{"formula": "FePd5", "sg": "Cmmm", "case": "(010) surface, 5.7 Å film", "xc": "PBEsol", "vacuum work function [eV]": 5.00}
{"formula": "rhombohedral Ca2Pt3Sb (calcium platinum antimonide)", "sg": "#166", "case": "Ca_Sb[0] defect, 24 atoms per supercell, pure elements as reference", "xc": "PBEsol", "ΔEf [eV]": 1.30}